Calculated properties

r2SCAN+rVV10 run on a single Ru adatom on W(110) with Au in a quarter of its top layer (remark: the added element's arrangement is assumed) finished: shortest interatomic distance to W at the top of the lowest hopping barrier = 2.30 Å, zTS − z_top(clean) for the lowest-barrier hop = 1.15 Å, QTAIM (Bader) charge at the saddle point of the lowest-barrier hop = -0.36 e, unsigned Hirshfeld spin moment of the adatom in the transition state for the easiest hop = 0.72 μ_B
r2SCAN+rVV10 run on Ru on Mo(110)-supported pseudomorphic bilayer W (one adatom) (remark: the added element's arrangement is assumed) finished: shortest distance to an W atom at the most stable adsorption site = 2.40 Å, perpendicular height over the clean surface's highest atom, in the most favorable site = 1.81 Å, Bader charge at the lowest-energy site = -0.63 e, abs(ms) of the adatom from Hirshfeld partitioning, lowest-energy adsorption site = 0.00 μ_B
DFT (PBEsol) run on single Ru adatom at an W-decorated B step of Ru(0001) (triangular microfacet, W in every third edge site) (remark: the added element's arrangement is assumed) finished: dNN(W) at the step foot = 2.49 Å, net Bader charge at the bottom of the step = -0.20 e, unsigned Hirshfeld atomic spin moment at the foot of the step = 0.00 μ_B
rev-vdW-DF2 run on single Si adatom on clean tetragonal W2N(001) (β-Mo2N structure) (remark: the surface is metastable, as it has a lower form) finished: shortest distance to an W atom at the most stable adsorption site = 2.55 Å, perpendicular height over the clean surface's highest atom, in the most favorable site = 1.26 Å, Bader charge at the lowest-energy site = -0.31 e, abs(ms) of the adatom from Hirshfeld partitioning, lowest-energy adsorption site = 0.00 μ_B